crystal  symmetry  method  shear modulus [GPa]  Young's modulus [GPa]  Poisson ratio  density [g/cm³]  hydrostatic bulk modulus [GPa]  universal anisotropy index
TaVB3  Cmcm  r²SCAN  236  563  0.19  9.64  303  0.10